Simulation summary

When AlGaInSb<sub>3</sub> (Imm2, No. 44) is calculated with PET-OMat-S (machine-learned potential), the min. optical phonon freq. at Γ (imag. as negative) is 43.32 cm-1. When BiCuFN (R3m, No. 160) is calculated with DFT-LDA (remark: doubtful), the min. optical phonon freq. at Γ (imag. as negative) is -100.2 cm-1. When Al<sub>3</sub>Ga<sub>3</sub>PSb<sub>5</sub> (P3m1, No. 156) is calculated with PET-MAD-S 1.6 (machine-learned potential), the min. optical phonon freq. at Γ (imag. as negative) is 31.60 cm-1. We ran DFT (PBE) on a nanosheet of SSeW (in-plane strain: +2%, biaxial) and found that its min. optical phonon freq. at Γ (imag. as negative) is 193.9 cm-1. When NiSi<sub>2</sub>Zr (P4/mmm, No. 123) is calculated with WC, the min. optical phonon freq. at Γ (imag. as negative) is -77.04 cm-1. When BrPPbRb<sub>2</sub> (Cmmm, No. 65) is calculated with DFT-LDA, the min. optical phonon freq. at Γ (imag. as negative) is 15.28 cm-1. We ran PBE+D3(BJ) on NiAs-type aluminum arsenide and found that its min. optical phonon freq. at Γ (imag. as negative) is 163.5 cm-1. We ran DFT (PBE) on As<sub>3</sub>In<sub>4</sub>P (Pmm2, No. 25) (biaxially strained by +3.6% in the (001) plane) and found that its min. optical phonon freq. at Γ (imag. as negative) is 52.21 cm-1. We ran DFT (PBEsol) on CuNaS<sub>4</sub>Y<sub>2</sub> (Cmcm, No. 63) and found that its min. optical phonon freq. at Γ (imag. as negative) is 32.87 cm-1. When InSeTeY (R3m, No. 160) is calculated with SevenNet-l3i5 (machine-learned potential), the min. optical phonon freq. at Γ (imag. as negative) is 39.69 cm-1. When MgZnO2 (P3m1) (-1% biaxial strain in the (10-10) plane) is calculated with DFT (r2SCAN), the min. optical phonon freq. at Γ (imag. as negative) is 80.19 cm-1, the average electronic part of the relative permittivity is 3.723 and the zero-frequency electronic refractive index (directional average) is 1.930. When wurtzite indium arsenide (P6<sub>3</sub>mc, No. 186) (lattice fixed to that of InP) is calculated with PET-OMat-S (machine-learned potential), the min. optical phonon freq. at Γ (imag. as negative) is 16.90 cm-1. We ran PET-OMAD-S (machine-learned potential) on Al<sub>3</sub>Hf<sub>3</sub>Nb<sub>2</sub> (P6<sub>3</sub>/mcm, No. 193) and found that its min. optical phonon freq. at Γ (imag. as negative) is 40.62 cm-1. We ran EAM (force field) on CoFe<sub>2</sub>Pd (P2/m, No. 10) and found that its min. optical phonon freq. at Γ (imag. as negative) is 76.60 cm-1. We ran DFT (PBEsol) on AgF<sub>2</sub>K (P-3m1, No. 164) and found that its min. optical phonon freq. at Γ (imag. as negative) is 60.98 cm-1. We ran EAM (force field) on trinickel aluminide (Fm-3m, No. 225) (6 GPa) and found that its min. optical phonon freq. at Γ (imag. as negative) is 238.5 cm-1. We ran PET-OMAD-S (machine-learned potential) on CdHgSe<sub>2</sub> (P3m1, No. 156) (under uniaxial strain of +1.2% in the [1-100] direction) and found that its min. optical phonon freq. at Γ (imag. as negative) is 23.86 cm-1. When C<sub>2</sub>Co<sub>6</sub>GeSn (P4/mmm, No. 123) is calculated with PET-OMat-S (machine-learned potential), the min. optical phonon freq. at Γ (imag. as negative) is -68.71 cm-1. We ran SevenNet-l3i5 (machine-learned potential) on Ir2Si3 (P-3m1) and found that its min. optical phonon freq. at Γ (imag. as negative) is 57.11 cm-1. When Co2AuIn2 (P3m1) is calculated with PET-OMat-S (machine-learned potential), the min. optical phonon freq. at Γ (imag. as negative) is 80.24 cm-1. We ran MACE-MPA-0+D3(BJ) (machine-learned potential) on BaSrTi2O6 (Cm) and found that its min. optical phonon freq. at Γ (imag. as negative) is 99.65 cm-1. When Ca3WO6 (R-3) (at 16 GPa) is calculated with DFT (PBEsol), the min. optical phonon freq. at Γ (imag. as negative) is 91.57 cm-1, the average electronic part of the relative permittivity is 4.177, the zero-frequency electronic refractive index (directional average) is 2.044 and the double refraction (n<sub>e</sub> − n<sub>o</sub>) is -0.052. We ran SevenNet-l3i5 (machine-learned potential) on FeMgO<sub>2</sub> (P4/mmm, No. 123) and found that its min. optical phonon freq. at Γ (imag. as negative) is -254.1 cm-1. When Li<sub>2</sub>Mg<sub>2</sub>O<sub>5</sub>Sr<sub>2</sub> (P-3m1, No. 164) is calculated with MACE-MPA-0 (machine-learned potential), the min. optical phonon freq. at Γ (imag. as negative) is 93.72 cm-1. We ran DFT-LDA on HgZnS2 (P3m1) and found that its min. optical phonon freq. at Γ (imag. as negative) is 38.12 cm-1. When AuCuSn<sub>2</sub> (P-3m1, No. 164) (under uniaxial strain of -1.2% in the [0001] direction) is calculated with PET-OMAD-S (machine-learned potential), the min. optical phonon freq. at Γ (imag. as negative) is 79.09 cm-1. We ran PET-OMat-S (machine-learned potential) on CsP2BiSe6 (P21) and found that its min. optical phonon freq. at Γ (imag. as negative) is 20.48 cm-1. We ran PET-OMAD-S (machine-learned potential) on CHf<sub>3</sub>N<sub>2</sub> (P2<sub>1</sub>/m, No. 11) and found that its min. optical phonon freq. at Γ (imag. as negative) is 107.3 cm-1. When Hg<sub>2</sub>STe (P6<sub>3</sub>mc, No. 186) is calculated with PET-OMat-S (machine-learned potential), the min. optical phonon freq. at Γ (imag. as negative) is 14.77 cm-1. When Cd<sub>2</sub>MgSe<sub>4</sub>Zn (Amm2, No. 38) (under uniaxial strain of -1.2% in the [100] direction) is calculated with DFT (PBEsol), the min. optical phonon freq. at Γ (imag. as negative) is 35.04 cm-1. When NiRu (P4/mmm, No. 123) is calculated with DFT-LDA, the min. optical phonon freq. at Γ (imag. as negative) is 183.5 cm-1. When AlGaSb<sub>6</sub>Y<sub>4</sub> (Pm, No. 6) is calculated with PET-OMat-S (machine-learned potential), the min. optical phonon freq. at Γ (imag. as negative) is 27.09 cm-1.